DFT results

W (Fd-3m); MN12-SX; electronic density of states near the Fermi level (within about 0.2 eV): 0.864 states/eV per atom
Ti4Ru3Cu (Pmmm); r2SCAN; electronic density of states near the Fermi level (within about 0.4 eV): 0.577 states/eV per atom
ordered Mg0.25Hg0.75S (R3m); HSE06; calculated electronic band gap: 1.0 eV
PdPtSe2O6 (P-1), -3% uniaxial strain along [001]; r2SCAN+rVV10; lattice parameter a: 3.939 angstrom; cell parameter along the b axis: 5.968 angstrom; c-axis lattice parameter: 6.432 angstrom; mass per unit volume: 6.127 g/cm3; average nearest-neighbor distance ⟨d_NN⟩: 1.788 angstrom; shortest bond length from Pd to its first coordination sphere: 2.020 angstrom
HfTi2Zn2Al2 (Cm), Cm order with 70% unlike pairs; PBEsol; V/N: 16 Å³/atom
GdMgAsO (P4/nmm); v2-sregTM; CBM effective mass: 0.33 m0
ScHI2 (R3m), +4.5% shear strain between [1-100] and [0001]; HSE06+D3; calculated direct band gap: 3.316 eV; directional harmonic mean hole mass ⟨1/m_h*⟩⁻¹: 0.810 m0; E_strain: 0.615 meV atom⁻¹; tangential stress: 0.195 GPa
ZrTi3Bi2P2 (P3m1); HSE06; electronic density of states near the Fermi level (within about 0.2 eV): 0.275 states/eV per atom